Calculated properties

Formula, System, Method, Remark, Result
α-cristobalite SiO2(101) with 4.9 single silanols per nm², "reaction O-H* + SiMe3(NMe2) + MeNH2 → O-SiMe3* + HNMe2 + MeNH2 (first ligand exchange), 1.63 nm² cell", HSE06-D3(BJ)//r²SCAN+rVV10, r2SCAN+rVV10 missed its lab check on barriers; a higher saddle may lie on the way; a lower path may exist, activation barrier (from the adsorbed state) 1.20 eV; transition-state energy (relative to the separated reactants) -0.63 eV; reverse barrier (from the adsorbed products) 0.96 eV
dimerized Si(100)-(2×1) with one terminal Si-Cl bond per dimer atom, "etch step (*Si)2(*SiCl)Si• + CF4(g) → (*Si)2(*SiCl)SiF + CF3(g) (the dangling bond taking F from CF4), 1.18 nm² slab model", rev-vdW-DF2//r²SCAN+rVV10, r2SCAN+rVV10 missed its lab check on barriers; semilocal DFT tends to lower or remove radicals' barriers, "activation barrier (from the adsorbed state) 0.92 eV; transition-state energy (relative to the separated reactants) 0.77 eV; reverse barrier (from the adsorbed products) 1.10 eV; overall barrier (largest rise from any state to a later one, desorption included) 0.92 eV"